compound	system	functional	remark	log10 of the rate constant from the adsorbed state in s⁻¹ at 250 °C
Si(100)-(2×1), with one H on each dimer atom, carrying the product of Si-H* + Ru(tmm)(CO)3 → Si-Ru(CO)3(tmm·H)*	reaction Ru(CO)3(tmm·H)* + H2 → Ru(CO)2(tmm·H)(H2)* + CO, 1.18 nm² cell, gas at 10 Pa	transition-state theory on rev-vdW-DF2//r²SCAN+rVV10	not checked against measurements; from a constrained structure, not a true saddle; the precursor's own reaction is doubtful; with estimated vibrations	-2.8